Simulation summary

α-cristobalite SiO2(101) with 4.9 single silanols per nm², reaction O-Hf(NEtMe)3* + H2O → O-Hf(NEtMe)2(OH)* + HNEtMe (co-reactant's ligand exchange; following O-H* + Hf(NEtMe)4 → O-Hf(NEtMe)3* + HNEtMe; the grafted Hf is bonded to one O and one OH of the surface), 1.63 nm² cell by r2SCAN+rVV10 -> zero-point energy correction to the adsorption energy before reaction 0.12 eV, change in the reaction energy on including ZPE, for separated reactants going to separated products 0.11 eV